Simulation summary

β polymorph of Ga2O3 (C2/m) with 6.3×10²⁰ germanium atoms per cm³ in place of 1.67% of its gallium atoms, neutral dopant in a periodic supercell, site coordinated by 4 O, undoped r2SCAN lattice parameters, C_s site symmetry, without SOC by LAK on r2SCAN geometries (remark: not checked against measurements; another form is close in energy, and other methods may prefer it) => Fermi level above the conduction band edge (undoped host with as many electrons in rigid bands) 0.820 eV, density of states at the Fermi level (undoped host with as many electrons in rigid bands) 1.4e+21 per eV per cm³
RhAl (space group Pm-3m), interstitial Al by r2SCAN + transition-state theory with r2SCAN vibrations (remark: this method missed its lab check on diffusion in compounds; a lower path may exist) => log10 of the defect's own diffusion coefficient in cm²/s at 300 °C -4.8
a-HfO2 with 6.7 F/nm², ligand transfer F* + NbCl5 → Cl* + NbFCl4, which hands Cl to a top Hf atom (originally bonded to 5 F and 1 O), periodic surface cell, 1.19 nm² in area by transition-state theory on r2SCAN+rVV10 (remark: this method missed its lab check on barriers; a higher saddle may lie on the way; a lower path may exist; one patch of a glass that a learned potential made; the barrier may be largely the molecule's release from another site; the products lie above the transition state; the surface is metastable, as it has a lower form) => log10 of the rate of crossing the barrier in s⁻¹ (from the gas at 1 Torr, per free site, 350 °C) 4.1, log10 of the rate constant of crossing the barrier in s⁻¹ (from the adsorbed state, 150 °C) 2.7, log10 of the rate constant of crossing the barrier in s⁻¹ (from the adsorbed state, 250 °C) 4.6, log10 of the rate constant of crossing the barrier in s⁻¹ (from the adsorbed state, 350 °C) 5.9
H-covered Si(001)-2×1, reaction SiH3(g) + H* → SiH4(g) (abstraction by a radical) at a surface Si atom, slab model with a 2.36 nm² lateral cell by transition-state theory on RPBE//r2SCAN+rVV10 (remark: r2SCAN+rVV10 missed its lab check on barriers; a barrierless path may exist) => log10 of the rate of crossing the barrier in s⁻¹ (from the gas at 1 Torr, per free site, 400 °C) 2.0, log10 of the rate of crossing the barrier in s⁻¹ (from the gas at 1 Torr, per free site, 600 °C) 2.4, log10 of the rate of crossing the barrier in s⁻¹ (from the gas at 1 Torr, per free site, 800 °C) 2.7, log10 of the rate of crossing the barrier in s⁻¹ (from the gas at 1 Torr, per free site, 1000 °C) 3.0
amorphous InGaZnO4 bearing 6.9 OH groups per square nanometer, C atom (bonded to 3 H and N; one of 8 alike) of intact adsorbed Sn(NMe2)4, adsorption density 0.86 nm⁻² by r2SCAN on r2SCAN+rVV10 geometries (remark: one small patch, and a learned potential made the glass; the surface is metastable, as it has a lower form; at best metastable, as a reacted form is lower) => Bader charge of C (ground state) 0.32 e, Bader charge of C (with the core hole, counting its charge) -0.82 e, adsorbate's gain of Bader electrons with the core hole (which overstates the charge transfer) 0.14, range of the initial-state C 1s shifts over the like atoms (highest less lowest) 0.51 eV
the gas-phase ligand exchange Pt(CH3)2(CO)2 + SiH2Cl2 → Pt(CH3)Cl(CO)2 + SiH2ClCH3 by transition-state theory with Eckart tunneling on PW6B95-D3(BJ)//ωB97X-D3(BJ) (remark: not checked against measurements; part of the path wasn't followed, so the barrier may be higher) => log10 of the rate constant in cm³ molecule⁻¹ s⁻¹ (100 °C, high-pressure limit) -38.6, log10 of the rate constant in cm³ molecule⁻¹ s⁻¹ (200 °C, high-pressure limit) -33.8, log10 of the rate constant in cm³ molecule⁻¹ s⁻¹ (300 °C, high-pressure limit) -30.6, log10 of the rate constant in cm³ molecule⁻¹ s⁻¹ (400 °C, high-pressure limit) -28.4
clean (110) surface of RuAl, Si atom (in C5H16NSi2; bonded to N and 2 C, and to Ru of the surface) of reacted SiMe3(NHSiMe3) (split into C5H16NSi2 (on Ru) and CH3 (on Ru)), adsorption density 1.00 nm⁻² by r2SCAN ΔSCF on r2SCAN+rVV10 geometries (remark: not checked against measurements; other products may be lower) => core-level Si 2p3/2 binding-energy shift (relative to Si bonded to N and 3 C in gaseous SiMe3(NHSiMe3), after adding the adsorbate-free surface's work function) -1.20 eV, initial-state part of the Si 2p3/2 shift (relative to Si bonded to N and 3 C in gaseous SiMe3(NHSiMe3), after adding the adsorbate-free surface's work function) 1.35 eV, final-state (screening) part of the Si 2p3/2 shift (relative to Si bonded to N and 3 C in gaseous SiMe3(NHSiMe3), after adding the adsorbate-free surface's work function) -2.55 eV
Ru(0001) slab with an ordered (2×2) overlayer of O adatoms in threefold hcp positions (¼ monolayer), surface Ru atom (bonded to 9 Ru, and to O of the adsorbate; 1.2 Å below the adsorbate-free surface's top heavy atom) beside intact adsorbed acetylacetone (enol), adsorption density 0.99 nm⁻² by PBEsol ΔSCF on r2SCAN+rVV10 geometries (remark: its lab check passed, but had no case like this) => core-level Ru 3d5/2 binding energy (from the Fermi level, calibrated to one measured line) 279.77 eV, core-level Ru 3d5/2 binding-energy shift (relative to the substrate's own line) -0.22 eV
gaseous nPrNH2, name: propylamine by ωB97M-V//ωB97X-D3(BJ) => vertical ionization energy 9.35 eV, adiabatic ionization energy 8.63 eV
HfZrO4 (space group Pc), Pt on Hf's site, net spin 0 μB at charge 0 and 1 μB at charge -1 by HSE06 hybrid DFT (remark: the host also self-traps holes; such barriers missed their lab check, and real ones can be far lower) => classical capture barrier from the configuration-coordinate curves (hole capture at charge -1) 0.64 eV, Marcus capture barrier (hole capture at charge -1) 0.21 eV
CH3CH(C)CH3(ads) → CH3C(C)CH3(ads) + H(ads) on NiAl(110) with mixed Al/Ni termination by r2SCAN+rVV10//rev-vdW-DF2 (remark: not checked against measurements) => reaction energy (each species adsorbed separately) 0.04 eV
single Ir adatom on uncoated InAs(110) by r2SCAN+rVV10 (remark: the adatom is metastable, as it's lower once it enters or rearranges the surface; it lies within the top layers, so is no ordinary adatom) => distance to the nearest As atom (at its lowest site) 2.55 Å, height above the clean surface's outermost atom (at its lowest site) -0.62 Å, Bader charge (at its lowest site) -0.54 e, magnitude of its Hirshfeld spin moment (at its lowest site) 0.42 μB
an adatom of Br on free-standing monolayer 2H-WS2 by HSE06 hybrid DFT (remark: such sites, shapes and spins missed their lab check) => net spin moment (charge +1) 0.0 μB, distance from the Br atom to its nearest neighbour, S (charge +1) 2.18 Å, height of the Br atom above the sheet's outer atomic plane (charge +1) 2.08 Å, Bader charge of the Br atom (charge +1) 0.05 e, net spin moment (charge 0) 1 μB, distance from the Br atom to its nearest neighbour, S (charge 0) 2.68 Å
t-ZrO2:Sr (P42/nmc) with 6.25% Sr on the cation sublattice and 3.12% charge-compensating V_O on the O sublattice, film constrained in plane to the (111) net of the polar phase, biaxially strained by 0%, own lowest-energy orientation, alloy modeled by one Zr30Sr2O62 SQS by r2SCAN+rVV10 (remark: not checked against measurements) => computed band gap (counting any defect levels) 4.5 eV
amorphous Al2O3 bearing 7.2 OH groups per square nanometer, W atom (in C12H31N4W; bonded to 4 N, and to O of the surface) of reacted W(NtBu)2(NMe2)2 (turned into C12H31N4W (with H from the slab, on O)), adsorption density 0.45 nm⁻² by r2SCAN+rVV10 (remark: one small patch, and a learned potential made the glass; the surface is metastable, as it has a lower form; other products may be lower) => shortest bond length W-N 1.76 Å, longest bond length W-N 2.23 Å, bond length W-O (to the surface) 2.15 Å, height above the adsorbate-free surface's top heavy atom 1.3 Å
fluorinated m-ZrO2(-111), F areal density 18.0 × 10¹⁴ cm⁻², reaction Zr(CO)* + 4 F* → Zr vacancy + ZrF4(CO)(g) at a top Zr atom (originally bonded to already come out onto the surface, 6.4 Å from its site, and has 6 F), restructured surface, 1.33 nm² supercell by RPBE//r2SCAN+rVV10 (remark: not checked against measurements; a state may be metastable; the surface has many rebuilt forms, and lower ones may exist; the surface is metastable, as it has a lower form) => desorption energy of the etch product 0.46 eV
initially bare TiN(100), after adsorbing 8.4 H per nm², removal of one surface atom as NH3(g), 0.71 nm² cell by r2SCAN+rVV10 (remark: not checked against measurements; a rebuilt layer, which a real surface needn't reach; an upper bound) => removal energy (at the easiest site found, with any ligands taken from the surface) 1.49 eV
the reaction Rh(Me-amd)(CO)2* + H* → Rh(CO)2* + HMe-amd* on Si-terminated MnP-type RhSi(011) (axes b < a < c), HMe-amd: N,N'-dimethylacetamidine, Me-amd: N,N'-dimethylacetamidinate by r2SCAN+rVV10//rev-vdW-DF2 (remark: the same calculation in rev-vdW-DF2 missed its lab check) => activation barrier from the separately adsorbed reactants 0.54 eV
a single Cu adatom at a B step (with a triangular microfacet), with Ge in every second site of its edge, of Cu(111) by transition-state theory on PBEsol with r2SCAN+rVV10's prefactor (remark: the same calculation in r2SCAN+rVV10 missed its lab check on barriers; the added element's arrangement is assumed; the prefactor is assumed, and may be tenfold off; only a scale, as the barrier is under 3 kT) => rate per path of descending the step by exchange (25 °C) 2.3e+11 s⁻¹, rate per path of descending the step by exchange (100 °C) 3.6e+11 s⁻¹, rate per path of descending the step by exchange (250 °C) 6e+11 s⁻¹, rate per path of descending the step by exchange (400 °C) 8e+11 s⁻¹
Te-substituted GaAs (F-43m, 1.56% Te occupancy on the As site, 3.4×10²⁰ cm⁻³), periodically doped with neutral impurities, r2SCAN cell parameters from before doping, excluding SOC by LAK on r2SCAN geometries (remark: not checked against measurements) => band velocity relative to the undoped band's (corrected for the array's band folding, at the Fermi surface) 1, spectral weight kept by the unfolded band (at the Fermi surface) 99 %, share of the band on Te (at the Fermi surface) 1.3 %, share of the band on the replaced atom before doping (at the Fermi surface) 0.6 %
reaction cyclo[C(CF3)CHC(CF3)OSiHO]* → SiHOC(CF3)(CHC(CF3)(O))* on Rh(111) by harmonic transition-state theory on RPBE//rev-vdW-DF2 => log10 of the forward rate constant in s⁻¹ (200 °C) 7.5, log10 of the forward rate constant in s⁻¹ (300 °C) 8.4, log10 of the forward rate constant in s⁻¹ (400 °C) 9.1, log10 of the backward rate constant in s⁻¹ (300 °C) 12.1
Y on Al's site in a stack of amorphous Al2O3 between Mo(110) electrodes, distance 2.7 Å to the electrode's outermost atomic plane, interface 1, bonds to 4 O, 8.9×10¹³ cm⁻² by HSE06 hybrid DFT (remark: one site in one model; includes a wider rearrangement of the stack; another form of the defect shifts it differently; only its sign was checked against measurements) => shift of the electron barrier (positive if the effective work function rises) 0.33 eV
(CH3)3CNH* → (CH3)3CN* + H* on the Si-terminated tetragonal WSi2(112) surface by RPBE//rev-vdW-DF2 (remark: not checked against measurements) => reaction energy (each species adsorbed separately) 0.34 eV
the Σ49 (853)[-111] symmetric tilt grain boundary in bcc Mo by r2SCAN meta-GGA => shortest Mo-Mo distance 2.45 Å
(101) surface of α-cristobalite SiO2 with a single-silanol density of 4.9 nm⁻², etch step (*O)3SiF + HF(g) + iPrOH(g) → (*O)2SiF2 + *OH + CH3(CH(CH3)(OH))(g) (HF breaking the Si-O back bond, with iPrOH as the proton's relay), simulation box with 1.63 nm² in-plane area by HSE06-D3(BJ)//r2SCAN+rVV10 with a CCSD(T) cluster correction (remark: r2SCAN+rVV10 missed its lab check on barriers; a better way to the gas may need less; a higher saddle may lie on the way; a lower path may exist) => overall barrier (largest rise from any state to a later one, desorption included) 1.59 eV
Sn-doped t-Hf0.5Zr0.5O2 (P42/nmc, 6.25% Sn on cation sites), film constrained in plane to the (001) net of the polar phase, biaxially strained by -2%, own lowest-energy orientation, alloy modeled by one Hf15Zr15Sn2O64 SQS by r2SCAN+rVV10 (remark: the tetragonal cell is distorted, and is tetragonal only on average) => mean Born effective charge of Sn 4.40 e, mean Born effective charge of Hf 5.24 e, mean Born effective charge of Zr 5.37 e, mean Born effective charge of O -2.63 e
Y- and Ta-codoped o-ZrO2 (Pca2₁), Y at 6.25% and Ta at 6.25% of the cation sublattice, film constrained in plane to the (001) net of the polar phase, biaxially strained by -2%, own lowest-energy orientation, alloy modeled by one Zr28Y2Ta2O64 SQS by r2SCAN+rVV10 (remark: not checked against measurements) => computed band gap (counting any defect levels) 4.1 eV
LuIr3B2 (space group P6/mmm), r²SCAN geometry by LAK + Boltzmann transport with a constant mean free path (remark: not checked against measurements) => transverse orbital magnetoresistance Δρ/ρ (averaged over three axes, with field times mean free path at 100 T nm) 1.8 %, transverse orbital magnetoresistance Δρ/ρ (averaged over three axes, with field times mean free path at 1000 T nm) 48 %, longitudinal orbital magnetoresistance Δρ/ρ (averaged over three axes, with field times mean free path at 100 T nm) 0.78 %, longitudinal orbital magnetoresistance Δρ/ρ (averaged over three axes, with field times mean free path at 1000 T nm) 13 %
TiSi2 (space group Fddd), O at an interstitial site, other low-energy O position, CN = 2 (Si), 1.26 Å to the nearest regular Si lattice site by r2SCAN meta-GGA => Bader charge of O -1.73 e, Bader volume of O 10.3 Å³
Gd- and Ta-codoped o-HfO2 (Pca2₁), Gd at 3.12% and Ta at 3.12% of the cation sublattice, zero stress, single Hf30GdTaO64 SQS, homogeneous polarization switching via the tetragonal phase by r2SCAN+rVV10 => mean travel of the anions relative to the cations 0.573 Å, effective charge of an anion over its travel -1.95 e
gas-phase DEA reaction RuCl2Br2 + e⁻ → RuClBr2 + Cl⁻ by B2GP-PLYP-D3(BJ)//ωB97X-D3(BJ) (remark: not checked against measurements) => thermochemical threshold energy at 0 K -0.77 eV
organosilicate glass (SiCOH) with CH3/Si = 1 (Si22C22O33H66 model), reaction Si-O + HBr → Si-Br + H-O of one molecule with one Si-O bond, scission of a representative 1.63 Å bond, with 3 O and 1 C around the attacked silicon and 2 Si subtending 130° at the leaving oxygen by transition-state theory on r2SCAN+rVV10 (remark: not checked against measurements; the glass is a bond-switching model; may be several orders of magnitude too high; rough, as the saddle's unstable mode wasn't resolved; no tunnelling or back reaction) => log10 of the rate constant in s⁻¹ (once the molecule is beside the bond, 25 °C) -14.0, log10 of the rate per bond in s⁻¹ (in equilibrium with the gas at 1 bar, 25 °C) -16.7